First-principles data

* W23Rh48P [Pm], no spin: DFT-r2SCAN mean atomic volume 14.2 Å³ per atom